DFT results

crystal & case & method & remark & bond distance R(Al–Cl) [Å] & shortest Al(adsorbate)–O(surface) bond length [Å] & maximum Al–O bond distance to the substrate [Å] & height above the topmost non-hydrogen atom of the adsorbate-free surface [Å] \\
\hline
non-crystalline InGaZnO$_{4}$ carrying 6.9 OH per nm² of surface & Al atom (in AlCl; bonded to Cl, and to 3 O of the surface) of the adsorbed product of the step O-H* + O-AlCl2* → (O)2AlCl* + HCl (earlier: AlCl3 monomer binds at O-H and loses Cl as HCl), coverage 0.86 per nm² & r2SCAN+rVV10 & one small patch, and a learned potential made the glass; the surface is metastable, as it has a lower form; the product may have lower forms & 2.16 & 1.73 & 1.80 & -0.1 \\